DFT results

Crystal & Symmetry & Method & Remark & Formation enthalpy [eV/atom] \\
\hline
Lu$_{2}$ScTl$_{9}$ & No. 164 & PET-OMAD-S (machine-learned potential) & - & -0.18 \\
Au$_{4}$PF & No. 215 & DFT-PBEsol & - & 0.05 \\
CaZn$_{5}$O$_{6}$ & No. 115 & SevenNet-l3i5 (machine-learned potential) & - & -1.63 \\
Ge5SSe4 & Immm & DFT-r2SCAN & - & -0.14 \\
InGaO$_{3}$ & No. 148 & DFT-PBE & - & -1.65 \\
SrFCl & No. 129 & MS2 & doubtful: it includes the strain energy of another functional's geometry & -3.32 \\
RbH$_{8}$InN$_{4}$ & No. 85 & PW91 & doubtful: it includes the strain energy of another functional's geometry & -0.29 \\
Ca$_{2}$MnSi$_{3}$ & No. 191 & DFT-PBE & - & 0.45 \\
Ag$_{2}$CuSn & No. 6 & DFT-r2SCAN & doubtful: it includes the strain energy of another functional's geometry & 0.08 \\
BiSbTe$_{3}$ & No. 62 & DFT-PBEsol & - & -0.12 \\
TaPtSe$_{4}$ & No. 10 & PBE+D3(BJ) & - & -0.44 \\
Ti$_{2}$PtNiGe$_{2}$ & No. 115 & DFT-PBEsol & - & -0.80 \\
ScGaAlN3 & Imm2 & DFT-PBE & - & -0.98 \\
MnFe$_{2}$Pt & No. 156 & DFT-PBE & - & 0.18 \\
YAlN2 & P4/mmm & DFT (LDA) & - & -1.44 \\
SnReS$_{3}$Te & No. 156 & vdW-DF2 & doubtful: it includes the strain energy of another functional's geometry & -0.07 \\